DFT results

## IrPt15Se16 (Fmmm)
r2SCAN results
bulk modulus: 117 GPa

## GaZnCuSe3 (Cm)
r2SCAN results
bulk modulus: 67 GPa

## In31HfTe16S32 (P1)
r2SCAN+rVV10 results
bulk modulus: 19 GPa

## Zr3O (R32)
r2SCAN+rVV10 results
bulk modulus: 143 GPa

## NiPbSr3O6 (R-3c)
r2SCAN results
bulk modulus: 111 GPa

## GaHf4C3 (P6_3/mmc)
r2SCAN results
bulk modulus: 184 GPa

## GdTa3O9 (P21/m)
r2SCAN+rVV10 results
bulk modulus: 153 GPa

## Mg2SeS (R-3m)
r2SCAN+rVV10 results
bulk modulus: 74 GPa

## Sn3LiSe4 (I4/mmm)
r2SCAN+rVV10 results
bulk modulus: 56 GPa

## Hf6InN (R-3)
r2SCAN results
bulk modulus: 131 GPa

## Y2SnTe (I41/amd)
r2SCAN+rVV10 results
bulk modulus: 60 GPa

## Pb2HgO6S (P-1)
r2SCAN results
bulk modulus: 34 GPa

## ThCs2Te3 (C2/m)
r2SCAN+rVV10 results
bulk modulus: 23 GPa

## Bi5Sr8I (I-4)
r2SCAN results
bulk modulus: 29 GPa

## Ta2HfB4 (Immm)
r2SCAN results
bulk modulus: 284 GPa

## Na2GaBO4 (I-4)
r2SCAN results
bulk modulus: 108 GPa